DFT results

wz-Al₀.₆₇Sc₀.₃₃N:Zn,Ti with 8.33% Zn and 8.33% Ti as percentages of all cation sites, zero pressure, one Al₂₄Sc₁₆Ti₄Zn₄N₄₈ SQS, single-domain state | GGA-PBEsol (remark: not checked against measurements; functionals disagree widely) | piezoelectric stress constant e33: 3.55 C m⁻²
wurtzite GaN with Y on 33.3% of the cation sites, (0001) film at +2% biaxial strain, one quasi-random Ga32Y16N48 cell, single domain | GGA-PBEsol (remark: not checked against measurements) | piezoelectric stress constant e33: 2.24 C m⁻² | piezoelectric stress constant e31: -0.55 C m⁻² | piezoelectric stress constant e15: -0.22 C m⁻² | clamped-film piezoelectric coefficient e31,f: -1.79 C m⁻²
polar Pca2₁ ZrO₂ containing Sr on 3.12% of cation sites together with compensating O-site vacancies on 1.56% of O sites, Zr₃₁SrO₆₃ SQS (one configuration), (001) film, in-plane strain -1% biaxial, single domain, long axis labelled 1, polarization axis labelled 3 with its sense taken from the fluorite parent | r²SCAN (remark: not checked against measurements) | piezoelectric stress constant e33: -1.09 C m⁻² | piezoelectric stress constant e31: -1.23 C m⁻² | piezoelectric stress constant e32: -1.92 C m⁻² | piezoelectric stress constant e15: -0.18 C m⁻² | piezoelectric stress constant e24: 0.71 C m⁻²
polar Pca2₁ ZrO₂ containing Nd on 6.25% of cation sites together with compensating O-site vacancies on 1.56% of O sites, Zr₃₀Nd₂O₆₃ SQS (one configuration), (111) film, in-plane strain 0% biaxial, single domain, long axis labelled 1, polarization axis labelled 3 with its sense taken from the fluorite parent | r2SCAN+rVV10 (remark: not checked against measurements) | piezoelectric stress constant e33: -1.67 C m⁻² | piezoelectric stress constant e31: -1.51 C m⁻² | piezoelectric stress constant e32: -1.90 C m⁻² | piezoelectric stress constant e15: -0.24 C m⁻² | piezoelectric stress constant e24: 0.71 C m⁻²
polar Pca2₁ Hf₀.₅Zr₀.₅O₂ containing Sr on 6.25% of cation sites together with compensating O-site vacancies on 3.12% of O sites, Hf₁₅Zr₁₅Sr₂O₆₂ SQS (one configuration), (001) film, in-plane strain -2% biaxial, single domain, long axis labelled 1, polarization axis labelled 3 with its sense taken from the fluorite parent | r2SCAN+rVV10 (remark: not checked against measurements; functionals disagree widely) | piezoelectric stress constant e33: -1.06 C m⁻²
polar Pca2₁ ZrO₂ containing Sc on 6.25% of cation sites together with compensating O-site vacancies on 1.56% of O sites, Zr₃₀Sc₂O₆₃ SQS (one configuration), (111) film, in-plane strain +2% biaxial, single domain, long axis labelled 1, polarization axis labelled 3 with its sense taken from the fluorite parent | GGA-PBEsol (remark: not checked against measurements) | piezoelectric stress constant e33: -1.29 C m⁻² | piezoelectric stress constant e31: -2.16 C m⁻² | piezoelectric stress constant e32: -1.94 C m⁻² | piezoelectric stress constant e15: -0.32 C m⁻² | piezoelectric stress constant e24: 0.85 C m⁻²
polar orthorhombic (Pca21) HfO2 with Mn on 6.25% of the cation sites and compensating vacancies on 3.12% of the O sites, stress-free, one quasi-random Hf30Mn2O62 cell, single domain, axis 1 the long one and 3 along the polarization as counted from fluorite | HSE (remark: not checked against measurements) | piezoelectric stress constant e33: -1.05 C m⁻² | piezoelectric stress constant e31: -1.61 C m⁻² | piezoelectric stress constant e32: -1.35 C m⁻² | piezoelectric stress constant e15: -0.27 C m⁻² | piezoelectric stress constant e24: 0.43 C m⁻²
polar Pca2₁ ZrO₂ containing Y on 6.25% of cation sites together with compensating O-site vacancies on 1.56% of O sites, Zr₃₀Y₂O₆₃ SQS (one configuration), (111) film, in-plane strain -2% biaxial, single domain, long axis labelled 1, polarization axis labelled 3 with its sense taken from the fluorite parent | r²SCAN (remark: not checked against measurements) | piezoelectric stress constant e33: -1.71 C m⁻² | piezoelectric stress constant e31: -0.91 C m⁻² | piezoelectric stress constant e32: -1.89 C m⁻² | piezoelectric stress constant e15: -0.10 C m⁻² | piezoelectric stress constant e24: 0.80 C m⁻²